When an O_N center in β-Si3N4 [P6_3/m] (3-fold Si-coordinated N site, mean distance 1.74 Å, total magnetic moment 1 μB for q = -2 and 0 μB for q = -3, metastable configuration for q = -3) is calculated with r2SCAN (remark: it has rearranged away from the named sites; one charge is never the lowest (negative U)), the configuration coordinate displacement ΔQ for the -2/-3 transition is 1.85 amu^½ Å and the largest atom displacement on changing charge state, -2/-3 is 0.18 Å.

We ran r2SCAN on a Se_O center in α-quartz SiO2 (M_tot = 1 μ_B at q = -1, M_tot = 0 μ_B at q = -2, metastable state at q = -2) (remark: one charge is never the lowest (negative U); it has rearranged away from the named sites; one charge would lose its carrier to a band) and found that its configuration coordinate displacement ΔQ for the -1/-2 transition is 17.10 amu^½ Å and its largest atom displacement on changing charge state, -1/-2 is 1.52 Å.

When a Mo_i center in baddeleyite-type HfO2 (net spin moment: 2 μB for charge +4, 1 μB for charge +3) is calculated with HISS (remark: the spin is unsure; an unsure charge correction), the configuration coordinate displacement ΔQ for the +4/+3 transition is 1.98 amu^½ Å and the largest atom displacement on changing charge state, +4/+3 is 0.08 Å.

When a technetium dopant on a gallium site in wurtzite gallium mononitride [P63mc] (net spin 1 μB at charge +1 and 0 μB at charge 0) is calculated with HSE06, the configuration coordinate displacement ΔQ for the +1/0 transition is 1.03 amu^½ Å and the largest atom displacement on changing charge state, +1/0 is 0.07 Å.